First-principles data

Formula, Symmetry, System, Method, Remark, Mean radial displacement of the defect's first coordination shell (positive outward) [angstrom], Maximum displacement of a host atom from its unrelaxed position [angstrom]
ZrHf₃Se₆Te₂, Pm, "neutral point defect V_Se (site 5 of 6), 24-atom supercell", PBE+D3(BJ), -, 0.066, 0.080
AlInSb₂, Cm, "neutral point defect V_In (site 2 of 3), 36-atom supercell", PBEsol, -, -0.389, 0.502
Mn2SeTe, Cm, "neutral Te vacancy, 32-atom cell", PBE, "doubtful: the cell, or its vacuum, may be too small for this result", -0.077, 1.308
TiSi₂O₆, C222, "neutral point defect V_Ti, 36-atom supercell", PBEsol, -, -0.110, 0.120